Compound; System; Functional; Remark; Energy of the transition state relative to the neutral site alone and a free H atom [eV]
regular Si-O bond near the a-La2O3/a-SiO2 interface; 2.7 Å into the amorphous SiO2 from interface 1, total charge 0, reaction: Si-O + a free H atom → Si• + H-O; RPBE; "one path at one site in one model; an end point may not be fully relaxed; may include a change elsewhere in the stack; more than one step, with one saddle converged; no saddle lies above both ends; not checked against measurements"; 0.44
missing O atom near the interface of amorphous SiO2 with amorphous InGaZnO4; 5.9 Å into the amorphous SiO2 from interface 2, total charge 0, reaction: Si-Si + a free H atom → Si• + H-Si, or a bridge of H; r²SCAN; "one path at one site in one model; not checked against measurements"; -0.07
O vacancy close to the Si(001)/Si4O5N2 interface; 4.7 Å into the amorphous Si4O5N2 from interface 1, total charge 0, reaction: among the atoms of Si-Si + a free H atom, a step that forms Si-H; RPBE; "one path at one site in one model; a more direct path may be much lower; a doubtful saddle; no saddle lies above both ends; more than one step, with one saddle converged; not checked against measurements"; 0.22